Calculated properties

- In4Ga2P3Sb3 (C2): hybrid DFT (HSE06) theoretical widest gap near the Fermi level 0.784 eV, theoretical gap between filled and empty levels 0.784 eV
- monoclinic Pt6Y2Si (#12), (110) facet, t_film = 9.5 Å: DFT (r2SCAN) density of states within about 0.2 eV of the Fermi level 0.444 states/eV per atom
- Al5PSbAs3 (Cm): DFT (PBEsol) Vickers hardness (empirical estimate) 5.724 GPa, longitudinal speed of sound in a polycrystal 5.777 km/s, transverse speed of sound in a polycrystal 3.239 km/s, elastic Debye temperature 374.4 K
- Ti3W4, (0001) film, about 13 Å thick ({111} on the underlying cubic axes): DFT (PBEsol) density of states within about 0.2 eV of the Fermi level 0.964 states/eV per atom
- cubic Pd7Rh (#225): DFT (PBEsol) density of states within about 0.4 eV of the Fermi level 1.693 states/eV per atom
- tetragonal NaFrH2 (#129): DFT (PBEsol) (remark: without LO-TO splitting) highest zone-center phonon frequency 804 cm-1
- cubic perovskite strontium metasilicate, substitutional Ir on the Si site (IrSi), dopant: Ir, 25%: PBEsol+SOC (remark: doubtful) net spin moment of the cell 0.373 μB, largest spin moment on one atom 0.201 μB, largest orbital moment on one atom, in size 0.339 μB
- orthorhombic Al2InSc3N6 (#47), substitutional Ge on the Al site (GeAl), 1 of 8 replaced: DD-r²SCANH theoretical widest gap near the Fermi level 1.147 eV, theoretical gap between filled and empty levels 0.000 eV
- tetragonal Fe4RuZr5 (#123), (110) facet, t_film = 8.9 Å: MACE-MPA-0 (machine-learned potential) surface energy 1.8 J/m2
- Cs2BaI4 (C2/m), neutral Ba vacancy, 28-atom cell, from the pure elements: PBEsol+D3(BJ) (remark: doubtful: it includes the strain energy of another functional's geometry) formation energy 6.8 eV
- monoclinic GaAl23Hf9Sc3 (#8): MS1 density of states within about 0.4 eV of the Fermi level 0.344 states/eV per atom
- tetragonal GaInCo2Ir2Hf2 (#115), substitutional Tl on the In site (TlIn), 1 of 4 replaced: r²SCAN+rVV10 density of states within about 0.4 eV of the Fermi level 0.307 states/eV per atom, spin polarisation near the Fermi level 67.71 %, net spin moment of the cell 8.234 μB, largest spin moment on one atom 1.337 μB